DFT results

Within M06-2X, Zr2PtS6 (P-31m) (-1% biaxial strain in the (0001) plane) is found to have a calculated E_g (direct) of 4.348 eV and an optical transition energy (median) of 7.881 eV.